At the HSE06 on r2SCAN geometries level, an O atom (bonded to 1 In, 2 Ga and 1 Zn at 1.86 to 2.45 Å) in amorphous In-Ga-Zn-O (In:Ga:Zn = 1:3:2) (sample 8, generated by quenching, no defect introduced) (remark: such values missed their lab check; a learned potential made the glass; the sign means little, as η is near 1) shows a ¹⁷O QCC (C_Q) of -2.18 MHz. According to PBEsol ΔSCF on r2SCAN+rVV10 geometries, a surface Zn atom (bonded to 3 O; 1.5 Å below the adsorbate-free surface's top heavy atom) beside intact adsorbed Si2H6 on hydroxyl-terminated wurtzite ZnO(0001) with bridging OH at a surface density of 5.6 nm⁻² (at a coverage of 0.92/nm²) (remark: its lab check passed, but had no case like this; the slab has an unscreened polarization field; the slab's own field lowers the top's lines by roughly 0.2 eV against the substrate's; at best metastable, as a reacted form is lower; a bond of the surface opens) has a Zn 2p3/2 CLS relative to the substrate component of 0.44 eV. At the PBEsol + Kubo-Greenwood level, randomly placed La vacancies in Al2La in Fd-3m (5.9 per 100 lattice sites, or 18% of the La sites, atoms at rest, averaged over directions) shows a ρ_res of 98.3 μΩ-cm and a ρ_res/c (c = defect concentration) of 17 μΩ cm per % of sites. At the r2SCAN meta-GGA level, a silicon vacancy (V_Si) near the interface of SiO2 with (001)-oriented Si0.5Ge0.5 coherently strained to silicon (0.9 Å into the Si0.5Ge0.5 from interface 1, at a site bonded to 1 Ge + 2 O + 1 Si) (remark: one site in one model; shallow levels aren't counted; the defect moves or rebonds away from this site) shows a preferred charge state in the p-type limit (Fermi level at the Si0.5Ge0.5 VBM) of 0.00 e and a charge state with the lowest formation energy for EF at the CBM of Si0.5Ge0.5 of -1 e. At the rev-vdW-DF2 level, the band of the Si-O stretch of O bonded to Hf and Si (mixed with the Hf-O stretch of O bonded to Hf and Si; one mode per cell) at the reacting site before the step O-HfI3* + H2O → O-HfI2(OH)* + HI (earlier: HfI4 binds at O-H and loses I as HI) on α-cristobalite SiO2(101) surface with 4.9 single silanol groups per nm² (computational cell 1.6 nm² in area) (remark: not checked against measurements) shows an infrared intensity per cell for polarization perpendicular to the surface of 380 km/mol. According to r2SCAN+rVV10, a substrate-free HfO2 film 8 cation layers thick, cut parallel to the (112) plane of the tetragonal P42/nmc crystal (indices based on a 3.6 × 3.6 × 5.2 Å unit cell, F substituted for 3 O per 36 Å² on each face, 2 F per O removed) (remark: not checked against measurements; it may have no barrier to the lower form; only metastable) has a mean bond length of F bound to 1 cation (at the face with the lower vacuum level) of 1.88 Å, a mean Bader charge of F bound to 1 cation (at the face with the lower vacuum level) of -0.64 e, an average metal–fluorine bond distance for F bonded to 2 cations on the side with the lower vacuum level of 2.12 Å, an average Bader charge of F bonded to 2 cations at the surface with the lower vacuum level of -0.74 e, an average metal–fluorine bond distance for F bonded to 3 cations on the side with the lower vacuum level of 2.17 Å and an average Bader charge of F bonded to 3 cations at the surface with the lower vacuum level of -0.77 e. According to r2SCAN+rVV10, indium-doped wurtzite GaN (8.33% of cation sites) (+3% biaxially strained (0001) film, disorder represented by a single Ga44In4N48 SQS, concerted polarization flip through the flat-layered hexagonal structure) has a mean anion shift relative to the cation sublattice of 1.187 Å and a mean effective charge of an anion over its switching displacement of -3.07 e. According to r2SCAN meta-GGA, the oxygen vacancy with added NH near the interface of orthorhombic Hf0.5Zr0.5O2(100) on amorphous SiO2 (within orthorhombic-phase Hf0.5Zr0.5O2 at a distance of 0.3 Å from interface 1) (remark: one site in one model; the passivant doesn't stay bonded at the defect; includes a wider rearrangement of the stack; its depth differs with its charge; not checked against measurements) has a binding energy (positive if bound) relative to a free NH radical (Fermi level at the VBM of orthorhombic Hf0.5Zr0.5O2) of 5.10 eV. According to one-shot HSE06 on r2SCAN+rVV10 orbitals and geometries, a freestanding (011)-oriented monoclinic Hf0.5Zr0.5O2 (P21/c) thin film with a thickness of 8 cation layers (alternating Hf/Zr layers, 1 substitution(s) of 2 Cl for one O per 38 Å² cell on each side) (remark: not checked against measurements; the k-mesh can miss a band edge) has an electron affinity from the bulk band edge for the surface with the higher vacuum level of 4.05 eV and an electron affinity χ of the lower-E_vac face, referenced to the bulk conduction band minimum of 4.01 eV. According to r2SCAN+rVV10, a freestanding (001)-oriented monoclinic ZrO2 (P21/c) thin film with a thickness of 6 cation layers (2x1 cell, bare film, Ti-doped at 1 Zr sites, cell area 54 Å², dopants in the 2nd cation layer) (remark: this method missed its lab check) has a Ti segregation energy relative to the film centre (negative if favourable) of -0.220 eV per Ti. According to r2SCAN+rVV10, an O atom (bonded to C, and to Si of the surface) of intact adsorbed Co2(CO)8 on clean Si-Co-Si trilayer-terminated CoSi2(111) (at a coverage of 0.91/nm²) (remark: at best metastable, as a reacted form is lower) has a r(O-C) of 1.31 Å, a length of the O-Si bond to the substrate of 1.78 Å and a z − z(top heavy atom of the adsorbate-free surface) of 1.6 Å. According to RPBE//r2SCAN+rVV10, the reaction Co(N2H4)* + 2 Cl* → Co vacancy + CoCl2(N2H4)(g) at a top Co atom (originally bonded to 5 Cl) on CoCl2(10-14) (periodic surface cell, 1.49 nm² in area) (remark: not checked against measurements; its electronic state is in doubt) has an E_des of the etch product of 0.55 eV. According to r2SCAN on HSE06 geometries, interstitial Ir in β-Si3N4 in P63/m (charge -2, spin 1/2, about C3h symmetry, nucleus: Si with 4 N at 1.73 to 1.75 Å, 3.09 Å from the atom with the most spin, mean of 6 alike) (remark: this charge is never the stable one; the isotropic part lacks core polarization) has a ²⁹Si isotropic hf coupling (Axx + Ayy + Azz)/3 of 2.30 MHz and a ²⁹Si anisotropic HFCC A_aniso (A∥ = A_iso + 2A_aniso) of -0.35 MHz. At the ωB97M-V//r2SCAN+rVV10 level, the reaction Mg(dmae)* + Hdmae(g) → Mg(dmae)2* + H* (on O) (dmae = 2-dimethylaminoethoxide) at a top Mg atom (originally bonded to 5 O) on clean MgO(100) slab (periodic surface cell, 1.41 nm² in area) (remark: not checked against measurements; a state may be metastable; crowded by its periodic images) shows a reaction energy of ligand uptake of -1.18 eV. At the DD-PBE0 on HSE06 geometries level, substitutional O on the N site adjacent to substitutional Al on the B site in h-BN (at the measured lattice, charge 0, spin 1/2, about Cs symmetry, nucleus: B with 3 N at 1.44 to 1.45 Å, 2.56 Å from the atom with the most spin, mean of 2 alike) shows an isotropic component of the boron-11 hyperfine interaction of -0.63 MHz, a ¹¹B anisotropic hyperfine constant b (A∥ = a + 2b) of -1.18 MHz, a CQ(¹¹B) of 3.66 MHz and a local spin population from Voronoi analysis of 0.021 electrons. According to ωB97X-D3(BJ), the post-reaction adduct of the vapor-phase protonolysis Sc(N(CH3)2)3 + HBr → Sc(N(CH3)2)2Br + HN(CH3)2 (in the singlet electronic state) has a d(H–N) for the bond formed by the reaction of 1.02 Å and a Mayer bond index of the H-N bond that the reaction creates of 0.94. At the HSE06 ΔSCF on r2SCAN+rVV10 geometries level, a Cl atom (bonded to Mo, and to C of the surface) of intact adsorbed MoO2Cl2 on clean diamond(100) in the symmetric-dimer (2×1) structure (at a coverage of 0.99/nm²) (remark: its lab check passed, but had no case like this; partly dissociated, with a bond stretched by over 18%) shows a Cl 2p3/2 binding energy (referenced to the vacuum level of the adsorbate-free surface, calibrated to one measured line) of 205.65 eV. At the r2SCAN+rVV10 level, the reaction C2H5* → H* + C2H4(g) (β-hydride elimination; the group's β H atom goes to a surface P atom that is bonded to its site) at two bonded surface atoms (Ga-C2H5 and bare P) on otherwise clean GaP(110) surface (slab model with a 1.25 nm² lateral cell) shows a product-state bond length of the newly formed H–P bond of 1.42 Å. According to r2SCAN meta-GGA, dissolved Sb in OsAl in Pm-3m (rich limits set by the pure elements or spontaneous vacancies, ignoring other compounds) (remark: this method missed its lab check; this route is in doubt) has an equilibrium activation energy for diffusion by the Os vacancy mechanism, relative to its most stable site (Os-rich limit) of 5.06 eV, an equilibrium Ea for Al-vacancy-assisted diffusion from the ground-state site, Os-rich of 5.97 eV, an equilibrium Ea for Os-vacancy-assisted diffusion from the ground-state site, Al-rich of 3.42 eV and an equilibrium activation energy for diffusion by the Al vacancy mechanism, relative to its most stable site (Al-rich limit) of 7.86 eV. At the G0W0@ωB97X-D3(BJ)//ωB97X-D3(BJ) level, gaseous IrCp(PMe3) (name: (cyclopentadienyl)(trimethylphosphine)iridium) (remark: not checked against measurements) shows a binding energy of the occupied level numbered 19 from the HOMO, degenerate sets counted once of 14.2 eV, a binding energy of the occupied level numbered 20 from the HOMO, degenerate sets counted once of 14.9 eV, a binding energy of the occupied level numbered 21 from the HOMO, degenerate sets counted once of 15.4 eV, a binding energy of the occupied level numbered 22 from the HOMO, degenerate sets counted once of 17.3 eV, a binding energy of the occupied level numbered 23 from the HOMO, degenerate sets counted once of 17.7 eV and a binding energy of the occupied level numbered 24 from the HOMO, degenerate sets counted once of 18.0 eV. At the HISS + one-dimensional multiphonon theory with HSE06 coupling level, substitutional P on the S site in zinc blende ZnS (total spin moment of 1 μB in the 0 charge state and 0 μB in the -1 charge state) (remark: the carrier changes its orbital on the way; from an extrapolated curve; other routes probably dominate; such values missed their lab check badly, and real capture can be far faster) shows a σp(T = 300 K) for direct multiphonon capture of a hole at a defect of charge -1 of 1.4e-15 cm². At the harmonic transition-state theory on r2SCAN+rVV10//rev-vdW-DF2 level, the reaction SiCl4* → SiCl3* + Cl* on Si-terminated C54-TiSi2(111) precovered with 3.3 (Cp) per nm² (slab area 1.82 × 10⁻¹⁴ cm² per cell) (remark: the same calculation in rev-vdW-DF2 missed its lab check on clean surfaces' barriers; may be too fast, as any rise to the separated fragments isn't counted) shows a log10 of the forward rate constant in s⁻¹ at 200 °C of -1.6, a log10 of the forward rate constant in s⁻¹ at 300 °C of 1.1, a log10 of the forward rate constant in s⁻¹ at 400 °C of 2.9 and a log10 of the reactive sticking coefficient at 300 °C, neglecting site blocking by the layer of -11.2. According to PBEsol with a finer k-mesh on r2SCAN+rVV10 geometries, a short-circuited TaC(111)/Ga0.67Sc0.33N(0001)/TaC(111) capacitor with a wurtzite film and C-terminated electrodes (single-domain film of 8 cation layers, zigzag-chain ordering of the minority cation, abrupt interfaces, rocksalt TaC coherently strained to the film) (remark: the same calculation in HSE06 missed its lab check) has a φBn at the interface where P points from the electrode into the film of 1.58 eV, an EC − EF at the interface that the polarisation points towards of 1.88 eV, a p-type Schottky barrier with polarisation pointing away from the interface of 1.48 eV and a p-type Schottky barrier with polarisation pointing towards the interface of 1.19 eV. According to PBEsol on HSE06 geometries, a C antisite on the Si site adjacent to substitutional Al on the Si site in 4H-SiC (4H polytype, charge state 0, S = 1/2, both on quasi-cubic Si sites, approximately C1 symmetry) has a combined contribution of all aluminum atoms to the net spin magnetisation of 0.03 electrons, a combined contribution of all carbon atoms to the net spin magnetisation of 0.90 electrons and a combined contribution of all silicon atoms to the net spin magnetisation of 0.07 electrons. According to r2SCAN on r2SCAN+rVV10 geometries, intact adsorbed N2H4 on pristine GaN (10-10) facet (at a coverage of 1.01/nm²) has an adsorbate-induced vacuum level shift relative to the adsorbate-free surface of -1.41 eV. At the LAK on r2SCAN geometries level, an O atom (bonded to 2 Ga and 2 Zn; to 2 Ga and 1 Zn without the defect; 2.92 Å from the defect) at interstitial H (charge +1; as a hydroxyl; nearest metals Ga at 2.3 Å, Zn at 2.6 Å, Zn at 2.6 Å, Ga at 3.0 Å and Zn at 3.3 Å) in amorphous ternary oxide containing gallium and zinc in a mole ratio of 2 to 1 (remark: such values missed their lab check; a learned potential made the glass; the sign means little, as η is near 1) shows a ¹⁷O QCC (C_Q) of -2.83 MHz. At the G0W0@ωB97X-D3(BJ)//ωB97X-D3(BJ) level, gaseous Pt(acac) (name: (acetylacetonato)platinum) (remark: not checked against measurements) shows a binding energy of the occupied level numbered 25 from the HOMO, degenerate sets counted once of 19.4 eV, a binding energy of the occupied level numbered 26 from the HOMO, degenerate sets counted once of 22.6 eV, a binding energy of the occupied level numbered 27 from the HOMO, degenerate sets counted once of 24.0 eV, a binding energy of the occupied level numbered 28 from the HOMO, degenerate sets counted once of 24.7 eV and a binding energy of the occupied level numbered 29 from the HOMO, degenerate sets counted once of 31.7 eV. According to binary-encounter-Bethe (BEB) theory on Hartree-Fock orbitals with an ωB97M-V threshold, gaseous SiCl3(iPr-amd) (name: trichloro(N,N'-diisopropylacetamidinato)silane) (remark: not checked against measurements) has an electron energy at which the ionization cross section peaks of 76 eV. According to DD-PBE0 on HSE06 geometries, substitutional Zn on the Sn site adjacent to substitutional N on the O site in cassiterite (SnO2) (charge 0, spin 1/2, about C1 symmetry, nucleus: Sn with 6 O at 2.02 to 2.27 Å, 3.12 Å from the atom with the most spin) (remark: the isotropic part lacks core polarization) has an isotropic ¹¹⁹Sn hyperfine coupling constant A_iso of -198 MHz and an axial component b of the tin-119 hyperfine tensor (A∥ = A_iso + 2b) of -16.3 MHz. According to PW6B95-D3(BJ)//ωB97X-D3(BJ), the reaction of Ta(NH2)2Cl3 with NH3 to form Ta(NH2)3Cl2 and HCl in the gas phase (remark: the same calculation in ωB97M-V missed its lab check on activation energies; the saddle lies below the separated products) has a singlet TS enthalpy relative to isolated reactants (T = 298 K) of 39.0 kJ mol⁻¹. According to HISS, B on Si's site next to Pt on Si's site in diamond cubic Si in Fd-3m (net spin 0 μB at charge +1 and 1 μB at charge 0) (remark: such values missed their lab check) has a vertical transition energy for radiative electron capture, initial charge state +1 of 0.96 eV, a vertical optical ionization energy, electron to the conduction band, initial charge state 0 of 1.16 eV, a vertical luminescence energy for valence-band hole capture, initial defect charge 0 of 0.26 eV and a vertical optical ionization energy, hole to the valence band, initial charge state +1 of 0.46 eV. According to DFT (PBEsol), the band of the Al-Cl stretch of Cl bonded to Al and Rh (one mode per cell) at the reacting site after the step AlCl3 → AlCl2* + Cl* on clean (111) surface of rhodium (computational cell 1.0 nm² in area) (remark: the product may have lower forms) has a ⟨d⟩ of the stretching bonds of 2.254 Å.